{"formula": "bare zinc-blende ZnS(110)", "case": "surface S atom (bonded to 3 Zn, and to Hf of the adsorbate; 0.1 Å below the adsorbate-free surface's top heavy atom; one of 2 alike) beside intact adsorbed HfCl4, at a coverage of 0.82/nm²", "xc": "r²SCAN on r²SCAN+rVV10 geometries", "ground-state q_Bader(S) [e]": -0.99, "Bader charge on S in the core-hole state, including the charge of the hole [e]": -0.62}